rhombohedral InAl$_{3}$BAs$_{5}$(11$\bar{2}$0) slab (R3m), film thickness 3.9 Å
functional: PBEsol
E$_{vac}$ − E$_{CBM}$: 3.90 eV

monoclinic LaAs$_{2}$(001) slab (P2$_{1}$/c), film thickness 20.3 Å
functional: PBEsol
valence band maximum below the vacuum level: 3.54 eV

BaZrPd2Sb2 (P-3m1)
functional: HSE06
DOS near E$_{F}$ (about ±0.2 eV): 0.317 states/eV per atom

orthorhombic Ti$_{5}$WRu$_{6}$ (Immm)
functional: GAM
remark: doubtful: it includes the strain energy of another functional's geometry
heat of formation: -0.54 eV atom⁻¹